DFT-r2SCAN gives NaW$_{2}$O$_{6}$ (I4/mmm) a ratio of the two largest principal plasma energies (smaller/larger) of 1, an imaginary part of the interband dielectric function averaged over 800–2500 nm of 0.4, an average 700–1350 nm optical absorption per particle volume for a small spherical nanoparticle in water of 48.5 μm² per μm³ and an average 400–700 nm optical absorption per particle volume for a small spherical nanoparticle in water of 3.1 μm² per μm³. DFT-r2SCAN gives MoNiP$_{8}$ (P$\bar{3}$1c) (remark: only rough, in a semimetal) a ratio of the two largest principal plasma energies (smaller/larger) of 0.70. r2SCAN+rVV10 gives Ca$_{3}$InS$_{4}$ (I4/mmm) a ratio of the two largest principal plasma energies (smaller/larger) of 1. DFT-r2SCAN predicts that BaZn (Pm$\bar{3}$m) has a ratio of the two largest principal plasma energies (smaller/larger) of 1. DFT-r2SCAN predicts that Li$_{15}$Cu$_{8}$Sn$_{6}$ (R$\bar{3}$m) has a ratio of the two largest principal plasma energies (smaller/larger) of 1 and a red-green coordinate a* minus yellow-blue coordinate b* of -30. DFT-r2SCAN gives Li7Cu4Si4 (P-43m) a ratio of the two largest principal plasma energies (smaller/larger) of 1. DFT-r2SCAN predicts that Ba3ThB24 (Im-3m) has a ratio of the two largest principal plasma energies (smaller/larger) of 1. DFT-r2SCAN gives Rb$_{2}$AuTl (I4/mmm) a ratio of the two largest principal plasma energies (smaller/larger) of 0.56. r2SCAN+rVV10 gives KCu$_{2}$S$_{2}$ (I4/mmm) a ratio of the two largest principal plasma energies (smaller/larger) of 1. r2SCAN+rVV10 gives HgTaS$_{2}$ (P6$_{3}$/mmc) a ratio of the two largest principal plasma energies (smaller/larger) of 1. DFT-r2SCAN predicts that LiMgPdGe (F$\bar{4}$3m) has a ratio of the two largest principal plasma energies (smaller/larger) of 1. DFT-r2SCAN gives BaSn2 (P-3m1) (remark: only rough, in a semimetal) a ratio of the two largest principal plasma energies (smaller/larger) of 1. DFT-r2SCAN gives ScTiN$_{2}$ (R$\bar{3}$m) a ratio of the two largest principal plasma energies (smaller/larger) of 1. r2SCAN+rVV10 predicts that BaZnSb2 (P21/m) (remark: only rough, in a semimetal) has a ratio of the two largest principal plasma energies (smaller/larger) of 0.83. r2SCAN+rVV10 predicts that MgAs (F-43m) has a ratio of the two largest principal plasma energies (smaller/larger) of 1. DFT-r2SCAN gives BaCuSi (P63/mmc) a ratio of the two largest principal plasma energies (smaller/larger) of 1.